DFT results

According to rev-vdW-DF2, ZnSnN2 (P-6m2, #187) has a N(E) within ~0.2 eV of E_F of 0.274 states/eV per atom.
At the DFT-PBE level, TiCoCuPt (P4mm, #99) (remark: doubtful) shows a N(E) within ~0.2 eV of E_F of 0.536 states/eV per atom and a mean Fermi speed of 2.204 10⁵ m/s.